formula  space group  system  functional  remark  result
hexagonal VSi₂  -  -  DFT-r2SCAN  -  density of states within about 0.2 eV of the Fermi level 0.545 states/eV per atom; energy relative to the P6422 structure 0.00 meV/atom
Li2TaBiO6  R3  +1.5% biaxial strain in the (0001) plane  DFT-PBEsol  -  volume 11.2 Å³ per atom
Hf₂TiN₂  R3̄m, #166  -  PET-OMAD-S (machine-learned potential)  without LO-TO splitting  top optical phonon 569 cm⁻¹
Ca₆Se₃O₂  C2/m, #12  +0.5% biaxial strain parallel to (001)  r2SCANh  -  theoretical smallest direct gap 1.128 eV; energy relative to the unstrained cell 0.434 meV/atom; mean in-plane stress, positive in tension 0.608 GPa